| Formula | Symmetry | System | Method | Spectral width of the emission at T = 300 K (h⁺ capture, initial q = -1) [eV] |
|---|---|---|---|---|
| SrLuCuS3 | Cmcm, no. 63 | H_{i} | r2SCAN with HSE06 band edges | 0.50 |